First-principles data

Formula; Space group; System; Theory; Remark; Result
Ta4NbGe3; I4/mcm, tetragonal; -; r²SCAN; -; "unit cell dimension a 10.13 Å; c-axis length 5.136 Å; crystallographic density Dx 13.03 g/cm³; avg. NN distance rNN 2.651 Å; smallest interatomic separation 2.568 Å"
Y2Ge3N4O3; -; film with its surfaces parallel to the (100) planes, ≈8-Å-thick layer with the outermost N substituted by As, indices in the ordered crystal's lattice basis; LDA; -; computed minimum direct band gap 0.503 eV
MgSO4; F-43m; -; MS1; -; median optical excitation energy 13.66 eV
platinum tribromide; C2/c, monoclinic; -; MS0; -; computed energy band gap 1.07 eV
PtAl3; Pnma, orthorhombic; -; r²SCAN; -; cell volume per atom 16.3 Å³/atom
Sc2Al3Ge2; C2/m, monoclinic; -; PBEsol; without LO-TO splitting; highest optical phonon frequency at Γ 343 cm-1
In4Ga3AlSe8; P-42m, tetragonal; -; HISS; -; electronic density of states near the Fermi level (within about 0.4 eV) 0.086 states/eV per atom
scrutinyite (lead(IV) oxide); -; (010) facet, 11.9 Å thick; r²SCAN; -; IP 7.59 eV
Y2ScN3; Immm; -; PBEsol; doubtful: two programs disagree under PBEsol; min. optical phonon freq. at Γ (imag. as negative) -75.33 cm-1
orthorhombic copper germanium selenide; -; substitutional N on the Se site (N_Se) (next to 2 Cu and 2 Ge), 1-in-15 replacement; r2SCAN+rVV10; -; electronic density of states near the Fermi level (within about 0.4 eV) 0.253 states/eV per atom
Nb2WSi6; C222, orthorhombic; -; HSE06; -; bulk modulus B0 208 GPa
Ge2Si7C; R3m, rhombohedral; neutral vacant Si site (Va_Si) (site 1 of 7), calculated in a cell of 30 atoms; GFN1-xTB (tight binding); -; electronic density of states near the Fermi level (within about 0.4 eV) 0.330 states/eV per atom